{"compound": "InAl2", "space_group": "P-3m1", "system": "(10-10) surface, 15.9 Å film", "method": "PBE+D3(BJ)", "work function [eV]": 3.84}
{"compound": "SrCu2O3", "space_group": "Cmmm", "system": "(100) surface, 9.8 Å film", "method": "DFT-r2SCAN", "work function [eV]": 4.21}